Computed values

## interstitial H near the interface of amorphous HfO2 on amorphous Al2O3, 1.9 Å into the amorphous Al2O3 from interface 2, bonded to 1 O at charge +1, bonded to 2 Hf at charge -1
r2SCAN results
remark: one site in one model; shallow levels aren't counted; its depth differs with its charge
stable charge state at the VBM of amorphous HfO2: 1 e
stable charge q with the Fermi energy at the amorphous HfO2 conduction-band edge: -1 e

## interstitial H near the a-HfO2/a-SiO2 interface, 2.1 Å into the amorphous SiO2 from interface 1, bonded to 1 O at charge +1, bonded to 1 Hf + 1 Si at charge -1
TASK results
remark: one site in one model; shallow levels aren't counted; its depth differs with its charge
stable charge state at the VBM of amorphous HfO2: 1 e
stable charge q with the Fermi energy at the amorphous HfO2 conduction-band edge: -1 e